Computed values

Calculations on Si on P's site in zinc-blende InP (F-43m) (charge -1, Td symmetry) with PBEsol at r2SCAN's lattice yield an average Si–In bond length (4 bonds of the defect Si, 64-site supercell, single k-point) of 2.533 Å.